When polar orthorhombic ZrO2 (space group 29) with cation-site Lu at 6.25% and compensating O vacancies on 1.56% of the O sublattice ((001) film, -2% biaxial strain, one Zr30Lu2O63 SQS, lowest-barrier unconstrained switching path found, 32 f.u.) is calculated with DFT (LDA) (remark: not checked against measurements), the ferroelectric switching barrier is 16.8 meV per formula unit.
We ran r2SCAN+rVV10 on the clean ZrN(100) surface with an adsorbed Pd_5 cluster (most stable horizontal arrangement) and found that its shortest intracluster Pd–Pd distance is 2.68 Å, its shortest bond length to surface N is 2.13 Å, its cluster net charge from Bader analysis is -2.25 e, its Hirshfeld net spin population N↑ − N↓ of the cluster is 0.0 Bohr magnetons and its cluster–support adhesion energy, E_adh (gas-phase cluster fixed in the adsorbed geometry as reference, positive for binding) is 11.55 eV.
We ran r2SCAN+rVV10 on the etch step (*O)3Si(OH) + HF(g) + NH3(g) → (*O)2SiF(OH) + *OH + NH3(g) (HF breaking the Si-O back bond, with NH3 as the proton's relay) on amorphous SiO2 bearing 2.1 trimethylsiloxy groups and 2.1 OH groups per nm² (Si center with Si-O distances of 1.60, 1.61, 1.62 and 1.65 Å before reaction, 1.61 Å bond cleaved, 1.45 nm² simulation cell) (remark: one patch of a glass that a learned potential made; one site of one small amorphous model) and found that its highest occupied level of the slab relative to the vacuum level before reaction is -7.00 eV, its pre-reaction lowest unoccupied energy level of the slab with respect to vacuum is -1.40 eV, its highest occupied energy level of the slab relative to vacuum after the reaction step and removal of any gaseous product is -6.95 eV and its E_LUMO of the reacted slab (E_vac = 0, any gas product removed) is -1.31 eV.
When an O dangling bond (backed by one Si) near the interface of amorphous SiO2 on monolayer MoS2 (2.4 Å into the amorphous SiO2 from interface 2, total charge 0, reaction: O-H → bare O + H on a nearby anion) is calculated with r2SCAN+rVV10 (remark: one path at one site in one model; not checked against measurements), the activation energy of the forward reaction is 2.43 eV, the backward barrier is 0.29 eV and the energy of the final state relative to the initial state is 2.14 eV.